First-principles data

Task: estimate the r2SCAN meta-GGA result for matlockite-type BaClF (P4/nmm).
Answer: energy of formation -3.6 eV per atom

Task: estimate the r²SCAN+U result for Rb₃Cu₂NiF₉ (C2).
Answer: energy of formation -2.5 eV per atom

Q: What does r2SCAN meta-GGA give for SrLa₂Ru (R3m)?
A: The energy of formation is -0.2 eV per atom.

Q: What does r2SCAN meta-GGA give for Sc₄GeSbSe₂ (P2/m)?
A: The energy of formation is -1.4 eV per atom.

Q: What does r2SCAN meta-GGA give for NiRhPt14 (Amm2)?
A: The energy of formation is 0.0 eV per atom.

Q: What does r²SCAN+rVV10 give for FeVSe₄ (P2₁/m)?
A: The energy of formation is -0.6 eV per atom.

Task: estimate the r2SCAN meta-GGA result for LaCo2GaN (Cmcm).
Answer: energy of formation -0.6 eV per atom

Q: What does r²SCAN+rVV10 give for Hg2TaV2S6 (P-1)?
A: The energy of formation is -0.9 eV per atom.